First-principles data

When an ordered Cd0.75Hg0.25S0.75Se0.25(010) slab (space group Cm, monoclinic) (4.2 Å thick film) is calculated with HSEsol, the computed bandgap is 2.9 eV.
We ran PET-OMat-S (machine-learned potential) on an intermetallic Fe2Co2Al7(010) slab (space group C2/m, monoclinic) (11.1 Å thick film) and found that its γ_surf is 2.0 J/m2.
When Ti6CoNi2Pd3 (space group Cmmm) is calculated with optB86b-vdW (remark: doubtful: it includes the strain energy of another functional's geometry), the formation enthalpy is -0.5 eV atom⁻¹.
We ran DFT (r2SCAN) on Ni substituting for Pt (8-fold site) in Y2HfPt3Si4 (space group P-4m2) (1 in 9) and found that its unit cell dimension a is 4.121 angstrom, its lattice parameter c is 10.57 angstrom, its ⟨d_NN⟩ (dopant site, 8-fold coordination) is 2.729 angstrom and its atomic volume change ΔΩ/Ω_0 is -0.582 %.
We ran DFT (PBEsol) on a substitutional Pt impurity at the Pd site (Pt_Pd) in hafnium palladium antimonide (Hf2PdSb3) (space group P-4m2, tetragonal) (1 out of 4) and found that its density of states N(E) averaged over approximately E_F ± 0.4 eV is 0.545 states/eV per atom.
When an intermetallic Fe3Al(10-11) slab (space group P63/mmc, hexagonal) (9.0 Å thick film) is calculated with PBEsol+DMFT, the maximum dynamically screened moment of a d shell in the paramagnetic state is 2.314 Bohr magnetons, the largest instantaneous d-shell moment m_inst is 2.609 Bohr magnetons and the m*/m_band is 4.449.
When a substitutional Mn impurity at the Mg site (Mn_Mg) in cubic MgO2 (1 out of 16) is calculated with PBEsol+U, the net spin magnetization integrated over the cell is 5.001 Bohr magnetons and the maximum local spin moment is 4.633 Bohr magnetons.
When ordered CdS0.75Se0.25 (space group C2/m, monoclinic) is calculated with AM05, the computed energy of the lowest unoccupied state relative to the highest occupied state is 0.000 eV.